an isolated pair of neutral Zn and W atoms, lowest electronic state found, spin-unrestricted; scalar-relativistic r2SCAN; 2M_S at R = 0.35 Å: 0.00; 2M_S at R = 0.4 Å: 0.00; 2M_S at R = 0.45 Å: 0.00; 2M_S at R = 0.5 Å: 0.00; 2M_S at R = 0.6 Å: 2; 2M_S at R = 0.7 Å: 2
isolated neutral Ni–Zr diatomic system, lowest electronic state found, spin-unrestricted; scalar-relativistic r2SCAN (remark: spin-contaminated, so the true ground state's may differ); 2M_S at R = 1.1 Å: 2; 2M_S at R = 1.2 Å: 2
isolated neutral Na–Na atom pair, lowest electronic state found, spin-unrestricted; scalar-relativistic r2SCAN; 2M_S at R = 0.4 Å: 2; 2M_S at R = 0.45 Å: 2; 2M_S at R = 0.5 Å: 2; 2M_S at R = 0.6 Å: 2; 2M_S at R = 0.7 Å: 2; 2M_S at R = 0.8 Å: 0.00
isolated neutral Ar–I diatomic system, lowest electronic state found, spin-unrestricted; scalar-relativistic r2SCAN; 2M_S at R = 3.5 Å: 1
isolated neutral C–Ti diatomic system, lowest electronic state found, spin-unrestricted; scalar-relativistic LDA (remark: unlike r2SCAN's); 2M_S at R = 0.125 Å: 2; 2M_S at R = 0.15 Å: 2; 2M_S at R = 0.2 Å: 2; 2M_S at R = 0.25 Å: 2; 2M_S at R = 0.3 Å: 2; 2M_S at R = 0.35 Å: 2
isolated neutral Mn–Mn atom pair, lowest electronic state found, spin-unrestricted; scalar-relativistic Hartree-Fock (remark: unlike r2SCAN's); 2M_S at R = 1.2 Å: 0.00; 2M_S at R = 1.6 Å: 2; 2M_S at R = 2.2 Å: 2; 2M_S at R = 2.4 Å: 12
isolated neutral Si–Pb diatomic system, lowest electronic state found, spin-unrestricted; scalar-relativistic Hartree-Fock (remark: unlike r2SCAN's); 2M_S at R = 0.25 Å: 0.00; 2M_S at R = 0.35 Å: 0.00; 2M_S at R = 0.4 Å: 0.00; 2M_S at R = 1.8 Å: 2
an isolated pair of neutral C and Cr atoms, lowest electronic state found, spin-unrestricted; scalar-relativistic r2SCAN; 2M_S at R = 0.35 Å: 0.00; 2M_S at R = 0.4 Å: 0.00; 2M_S at R = 0.45 Å: 0.00; 2M_S at R = 0.5 Å: 2; 2M_S at R = 0.6 Å: 2; 2M_S at R = 0.7 Å: 4
an isolated pair of neutral Y and Ag atoms, lowest electronic state found, spin-unrestricted; scalar-relativistic PBE0 (remark: unlike r2SCAN's); 2M_S at R = 0.5 Å: 2
isolated neutral Co–Rh diatomic system, lowest electronic state found, spin-unrestricted; scalar-relativistic MP2 (remark: less sure, as one determinant describes the pair poorly; unlike r2SCAN's); 2M_S at R = 1.4 Å: 0.00; 2M_S at R = 1.6 Å: 0.00; 2M_S at R = 1.8 Å: 0.00
isolated neutral N–Pd diatomic system, lowest electronic state found, spin-unrestricted; scalar-relativistic MP2 (remark: unlike r2SCAN's); 2M_S at R = 1.1 Å: 1; 2M_S at R = 1.2 Å: 1; 2M_S at R = 1.3 Å: 1
isolated neutral Ne–Sb diatomic system, lowest electronic state found, spin-unrestricted; scalar-relativistic r2SCAN; 2M_S at R = 1.1 Å: 1; 2M_S at R = 1.2 Å: 1; 2M_S at R = 1.3 Å: 1; 2M_S at R = 1.4 Å: 1; 2M_S at R = 1.5 Å: 1; 2M_S at R = 1.6 Å: 1
isolated neutral Cs–Re diatomic system, lowest electronic state found, spin-unrestricted; scalar-relativistic r2SCAN; 2M_S at R = 1 Å: 0.00; 2M_S at R = 1.1 Å: 0.00; 2M_S at R = 1.2 Å: 2; 2M_S at R = 1.3 Å: 2; 2M_S at R = 1.4 Å: 2; 2M_S at R = 1.5 Å: 2
an isolated pair of neutral Ge and I atoms, lowest electronic state found, spin-unrestricted; scalar-relativistic PBE0 (remark: unlike r2SCAN's); 2M_S at R = 0.7 Å: 1
isolated neutral Ru–Sn diatomic system, lowest electronic state found, spin-unrestricted; scalar-relativistic PBE0 (remark: unlike r2SCAN's); 2M_S at R = 0.45 Å: 2; 2M_S at R = 0.6 Å: 0.00
isolated neutral Na–Ta diatomic system, lowest electronic state found, spin-unrestricted; scalar-relativistic r2SCAN; 2M_S at R = 2 Å: 4; 2M_S at R = 2.2 Å: 4; 2M_S at R = 2.4 Å: 4; 2M_S at R = 2.6 Å: 4